Calculated properties

InGaZnO4 (R3m) with Si on 4% of the Zn sites (4.9×10²⁰ cm⁻³), crystal with Ga and Zn in separate layers, periodic array of neutral dopants, at the undoped r2SCAN lattice, site symmetry m, no spin-orbit coupling by TASK on r2SCAN geometries (remark: the same calculation in HSE06 missed its lab check) -> optical effective mass along c (undoped host with as many electrons in rigid bands) 0.444 m_e, optical effective mass perpendicular to c (undoped host with as many electrons in rigid bands) 0.415 m_e
reaction of 5 Ti(CH₃)Cl₃(g) with 11 Si₂H₆(g) to give Ti₅Si₃(s), 15 SiH₃Cl(g), 4 SiH₄(g) and 5 CH₄(g) by r2SCAN+rVV10//rev-vdW-DF2 (remark: this method missed its lab check, putting depositions too far uphill) -> electronic reaction energy -4.63 eV, reaction free energy with each gas at 1 bar (200 °C) -7.77 eV, reaction free energy with each gas at 1 bar (300 °C) -8.47 eV, reaction free energy with each gas at 1 bar (400 °C) -9.13 eV
gas-phase dissociation PtMe3(NH2) → PtMe3 + NH2 by r2SCAN-D4//ωB97X-D3(BJ) (remark: not checked against measurements) -> bond dissociation energy at 0 K 2.46 eV
amorphous In-Zn-O with In:Zn = 1:2, O atom (bonded to 2 In and 2 Zn; 2.71 Å from the defect) at an O vacancy holding one H (charge +1; as H on metal; the missing O was bonded to 4 Zn; nearest metals Zn at 1.9 Å, Zn at 1.9 Å, Zn at 2.0 Å, Zn at 2.5 Å and Zn at 3.5 Å) by r2SCAN meta-GGA (remark: not checked against measurements; a learned potential made the glass; without the cell's charged background, about 0.2 eV higher per unit of positive charge; with the core hole its sign may differ) -> initial-state O 1s binding-energy shift (relative to its element's mean in the defect-free film) 0.21 eV, initial-state O 1s binding-energy shift (relative to the same atom without the defect) 0.17 eV